According to ωB97M-V/SMD//B3LYP-D4, the second transition state in the aqueous cleavage of the Si-N bond of Si(NH2)3-NHSiH3 (a cluster model of silicon nitride) by HF with HCl (3 further explicit waters, etchant at 1 mol/L, its parts already together, associative path; at this point: Si-O forms) has a Si–N(leaving group) Wiberg bond index of 0.73, an IAO partial charge of the central Si of 1.78 e, an IAO charge on the leaving N of -1.20 e and a forming-bond Si–O Wiberg index of 0.14.

According to PBEsol, a 6-atom Ni cluster on bare β-Mo₂N(001) (lowest flat-lying form) has a d_min(Ni-Ni) in the cluster of 2.44 angstrom, a min. distance to a surface nitrogen atom of 1.79 angstrom, a net Bader charge of the cluster of -0.90 e, a cluster net spin magnetic moment from Hirshfeld analysis of 0.0 μ_B and an adhesion energy of the cluster to the support, without cluster relaxation energy (positive = attractive) of 16.75 eV.

At the PBEsol level, the Ca atom adsorbed on the Ca-terminated (001) surface of Al₄Ca (space group I4/mmm) (ideal cut, lowest-energy termination) (remark: not checked against measurements; this ideal face wouldn't be stable in equilibrium) shows an effective formation energy with chemical potentials set by the stoichiometric bulk crystal at 300 °C of 2.74 eV.

According to transition-state theory on ωB97M-V//r2SCAN+rVV10, the reaction WF6 → WF5* + F* at a full inhibitor layer of (dimethylamino)trimethylsilane (bound by SiMe3(NMe2) + H* → SiC3H9* + C2H7N; 2.8 per nm²), less one molecule per cell, on amorphous SiO2 with 4.1 OH per nm² (1.45 nm² cell, gas at 10 Pa) (remark: not checked against measurements; an unconfirmed saddle; one patch of a glass that a learned potential made; the product can fall back, so it assumes a further step that takes 1 s; the slab has a lower form; with estimated vibrations) has a log10 of the site-normalized net reaction rate in s⁻¹ at 250 °C, with competing channels neglected of -7.8, a log10 of the site-normalized net reaction rate in s⁻¹ at 400 °C, with competing channels neglected of -9.2 and a log10 of the site-normalized net reaction rate in s⁻¹ at 550 °C, with competing channels neglected of -10.1.